DFT results

Q: What does r2SCAN give for AlZn2Y2 (space group P4/mbm)?
A: The heat of formation is -0.45 eV per atom.

Task: estimate the PET-MAD-S 1.6 (machine-learned potential) result for Sn4Rh5Ir3 (space group Pm).
Answer: heat of formation -0.23 eV per atom

Task: estimate the PBEsol result for CuScBaTe3 (space group P2_1/m).
Answer: heat of formation -1.16 eV per atom

Q: What does PBEsol give for mitrofanovite Pt3Te4 (remark: doubtful: two programs disagree under PBEsol)?
A: The heat of formation is -0.39 eV per atom.